Calculated properties

harmonic transition-state theory on r2SCAN+rVV10//rev-vdW-DF2 gives the surface reaction RhF₄_ads → RhF₃_ads + F_ads on RhAl(110), Al/Rh termination (remark: the same calculation in rev-vdW-DF2 missed its lab check on barriers; further bonds break past the saddle) a log10 of the forward rate constant in s⁻¹ (200 °C) of 7.4, a log10 of the forward rate constant in s⁻¹ (300 °C) of 8.7, a log10 of the forward rate constant in s⁻¹ (400 °C) of 9.7 and a log10 of the backward rate constant in s⁻¹ (300 °C, per site at unit coverages) of 13.1.

harmonic transition-state theory on optB88-vdW//rev-vdW-DF2 gives the surface reaction CO* → C* + O* over the Si-terminated (110) plane of Mo₅Si₃ (remark: the same calculation in rev-vdW-DF2 missed its lab check on barriers; the surface itself rearranges; a much lower path may exist) a log10 of the forward rate constant in s⁻¹ (200 °C) of -8.8, a log10 of the forward rate constant in s⁻¹ (300 °C) of -5.2, a log10 of the forward rate constant in s⁻¹ (400 °C) of -2.7, a log10 of the backward rate constant in s⁻¹ (300 °C, per site at unit coverages) of -5.8 and a log10 of the reaction probability per collision from the gas (300 °C) of -7.3.

harmonic transition-state theory on RPBE//rev-vdW-DF2 predicts that the reaction MoO(acac)2(OH)* → MoO2(acac)2* + H* on Mo(321) (acac: acetylacetonate) has a log10 of the forward rate constant in s⁻¹ (200 °C) of 9.7, a log10 of the forward rate constant in s⁻¹ (300 °C) of 10.3 and a log10 of the forward rate constant in s⁻¹ (400 °C) of 10.8.

harmonic transition-state theory on r2SCAN+rVV10//rev-vdW-DF2 predicts that the Langmuir–Hinshelwood step SiN(CH₃)₂* + H* → HN(CH₃)₂* + Si* on Si-terminated TaSi₂(10-12) (remark: the same calculation in rev-vdW-DF2 missed its lab check on barriers; the saddle is only one stage's, and another may be higher; DFT didn't follow the whole path) has a log10 of the forward rate constant in s⁻¹ (200 °C, per site at unit coverages) of -5.0, a log10 of the forward rate constant in s⁻¹ (300 °C, per site at unit coverages) of -1.8, a log10 of the forward rate constant in s⁻¹ (400 °C, per site at unit coverages) of 0.5 and a log10 of the backward rate constant in s⁻¹ (300 °C, per site at unit coverages) of 2.9.

harmonic transition-state theory on optB88-vdW//rev-vdW-DF2 predicts that *CCCHO + *O → *CCCO + *OH on Ru(10-15) (remark: the same calculation in rev-vdW-DF2 missed its lab check on barriers) has a log10 of the forward rate constant in s⁻¹ (200 °C, per site at unit coverages) of -3.6, a log10 of the forward rate constant in s⁻¹ (300 °C, per site at unit coverages) of -0.6, a log10 of the forward rate constant in s⁻¹ (400 °C, per site at unit coverages) of 1.5 and a log10 of the backward rate constant in s⁻¹ (300 °C, per site at unit coverages) of 0.6.

harmonic transition-state theory on RPBE//rev-vdW-DF2 gives the reaction CH2C* → CHC* + H* on Al/Sc-terminated Al3Sc(111) a log10 of the forward rate constant in s⁻¹ (200 °C) of 2.6, a log10 of the forward rate constant in s⁻¹ (300 °C) of 4.4, a log10 of the forward rate constant in s⁻¹ (400 °C) of 5.7 and a log10 of the backward rate constant in s⁻¹ (300 °C, per site at unit coverages) of 7.8.

harmonic transition-state theory on r2SCAN+rVV10//rev-vdW-DF2 predicts that the surface reaction MoNF₃(ads) + H(ads) → MoNF₂(ads) + HF(ads) on Mo/N-terminated β-Mo₂N(001) (remark: the same calculation in rev-vdW-DF2 missed its lab check on barriers) has a log10 of the forward rate constant in s⁻¹ (200 °C, per site at unit coverages) of -12.7, a log10 of the forward rate constant in s⁻¹ (300 °C, per site at unit coverages) of -8.0, a log10 of the forward rate constant in s⁻¹ (400 °C, per site at unit coverages) of -4.7 and a log10 of the backward rate constant in s⁻¹ (300 °C, per site at unit coverages) of 10.1.

harmonic transition-state theory on optB88-vdW//rev-vdW-DF2 predicts that *CH₃C(O)CHCHCHC + *O → *CH₂C(O)CHCHCHC + *OH on Rh(211) (remark: the same calculation in rev-vdW-DF2 missed its lab check on barriers; the barrier may be too low, as DFT didn't follow the whole path) has a log10 of the forward rate constant in s⁻¹ (200 °C, per site at unit coverages) of -0.5, a log10 of the forward rate constant in s⁻¹ (300 °C, per site at unit coverages) of 1.8, a log10 of the forward rate constant in s⁻¹ (400 °C, per site at unit coverages) of 3.3 and a log10 of the backward rate constant in s⁻¹ (300 °C, per site at unit coverages) of 2.1.

harmonic transition-state theory on optB88-vdW//rev-vdW-DF2 gives the reaction Al(C2H5)2(Cp)* → Al(C2H5)2* + (Cp)* on Al-terminated RuAl(100) (remark: the same calculation in rev-vdW-DF2 missed its lab check on barriers) a log10 of the forward rate constant in s⁻¹ (200 °C) of 8.3, a log10 of the forward rate constant in s⁻¹ (300 °C) of 9.2, a log10 of the forward rate constant in s⁻¹ (400 °C) of 9.9, a log10 of the backward rate constant in s⁻¹ (300 °C, per site at unit coverages) of 9.2 and a log10 of the reaction probability per collision from the gas (300 °C) of 0.0.

harmonic transition-state theory on RPBE//rev-vdW-DF2 predicts that the reaction Ni(iPr-amd)* → Ni* + iPr-amd* on Ni-terminated δ-Ni2Si(100) (axes b < a < c) (iPr-amd: N,N'-diisopropylacetamidinate) has a log10 of the forward rate constant in s⁻¹ (200 °C) of 10.9, a log10 of the forward rate constant in s⁻¹ (300 °C) of 11.2, a log10 of the forward rate constant in s⁻¹ (400 °C) of 11.5 and a log10 of the backward rate constant in s⁻¹ (300 °C, per site at unit coverages) of 8.8.

harmonic transition-state theory on rev-vdW-DF2 gives dissociation of adsorbed CH₂ into CH* and H* on Si-terminated t-WSi₂(112) (tetragonal) (remark: this method missed its lab check on barriers; the surface itself rearranges) a log10 of the forward rate constant in s⁻¹ (200 °C) of 6.6, a log10 of the forward rate constant in s⁻¹ (300 °C) of 7.7, a log10 of the forward rate constant in s⁻¹ (400 °C) of 8.5 and a log10 of the backward rate constant in s⁻¹ (300 °C, per site at unit coverages) of 3.9.

harmonic transition-state theory on rev-vdW-DF2 gives CH₃C(CH₂)NH₂* dissociation to CH₃C(CH₂)NH* + H* at the (111) surface of copper (remark: this method missed its lab check on barriers) a log10 of the forward rate constant in s⁻¹ (200 °C) of 1.7, a log10 of the forward rate constant in s⁻¹ (300 °C) of 3.6, a log10 of the forward rate constant in s⁻¹ (400 °C) of 5.0, a log10 of the backward rate constant in s⁻¹ (300 °C, per site at unit coverages) of 5.6 and a log10 of the reaction probability per collision from the gas (300 °C) of -5.9.